First-principles data

According to r2SCAN+rVV10 on r2SCAN geometries, the recoil ejection of Hf from the surface of reconstructed bare monoclinic HfO$_2$(001) with O then replaced by S at 8.5 per nm² (Hf pushed directly away from the surface along its normal, 2 Hf-O and 4 Hf-S bonds holding it, 1.38 Å beneath the uppermost atom, 1.06 nm² cell at 0 K) (remark: not checked against measurements) has a single-point removal energy of neutral Hf with no geometry optimization of 18.34 eV.

According to r2SCAN+rVV10 on r2SCAN geometries, the recoil ejection of TiF4 from the surface of (100) surface of TiN, initially bare, where 2.8 N per nm² are each replaced by 3 F (outward-normal kick to the whole TiF$_4$ group incl. shared ligands, 1 Ti-N and 4 F-Ti bonds to the surface, Ti 0.20 Å below the highest atom, 0.71 nm² cell, 0 K) (remark: not checked against measurements) has an unrelaxed removal energy of neutral TiF$_4$ (all atoms fixed) of 8.61 eV.